B-vanadium(V) oxide in C2/c, monoclinic (sheared by +1.5% between the [001] and [010] axes) was studied in r2SCAN meta-GGA, where its ⟨dNN⟩ equals 1.688 Å, its shortest center-to-vertex distance in the O coordination polyhedron equals 1.621 Å and its distance from O to its farthest first-shell neighbor equals 1.788 Å. Within HSE06+D3(BJ), Hf2NbSe2Te4 in P3m1, trigonal is found to have a density of electronic states g(E) within roughly 0.2 eV on either side of the Fermi level of 0.330 states/eV per atom, a polycrystalline shear modulus in the Voigt-Reuss-Hill approximation of 36.45 GPa, an aggregate Young's modulus Y (VRH) of 85.41 GPa, an elastic tensor component C11 of 119.4 GPa, an elastic tensor component C12 of 19.86 GPa and an elastic tensor component C13 of 13.54 GPa. Within r2SCAN+SOC, MgYAuGa in F-43m, cubic (uniaxial strain ε = +2% along [110]) is found to have a calculated electronic band gap of 0.0 eV. Within MACE-MPA-0 (machine-learned potential), ScNbO4 (scandium niobate) in C2/m, monoclinic is found to have a compression modulus of 138 GPa. Within rSCAN, RbTaOBr4 in C2, monoclinic (remark: doubtful) is found to have a hole effective mass (harmonic mean over directions) of 1.624 m_e. CoPtW2P4 in P-3m1 (on the lattice of CoNiW2P4) was studied in r2SCAN+rVV10, where its calculated electronic band gap equals 0.0 eV. Within r2SCAN meta-GGA, Sc6CoNi3Zn2 in I4mm, tetragonal (+0.8% (001) biaxial strain) is found to have an atomic volume of 17 Å³ per atom. GaAlNAs in Cc, monoclinic was studied in GW (G0W0@HSE06), where its calculated electronic band gap equals 2.3 eV. TaCuAl2 in P4/mmm, tetragonal was studied in DFT-LDA, where its density of electronic states g(E) within roughly 0.2 eV on either side of the Fermi level equals 0.254 states/eV per atom and its average vF equals 6.482 10⁵ m/s. Within r2SCAN meta-GGA, KLiO in Cmce, orthorhombic (sheared by +1.5% between the [100] and [010] axes) is found to have a ⟨dNN⟩ of 2.171 Å, a shortest center-to-vertex distance in the K coordination polyhedron of 2.795 Å and a distance from K to its farthest first-shell neighbor of 3.465 Å. Within DFT (PBEsol), IrAsTe in P213, cubic is found to have a polycrystalline shear modulus in the Voigt-Reuss-Hill approximation of 96.86 GPa, an aggregate Young's modulus Y (VRH) of 241.4 GPa, an elastic tensor component C11 of 325.1 GPa, an elastic tensor component C12 of 74.96 GPa and an elastic tensor component C44 of 81.56 GPa. Within r2SCAN meta-GGA, Cu2CdSnSe3Te in Cm, monoclinic (-1% (010) biaxial strain) (remark: doubtful: the gap is so narrow that the bands may be crossed or inverted) is found to have a calculated min. direct gap of 0.026 eV.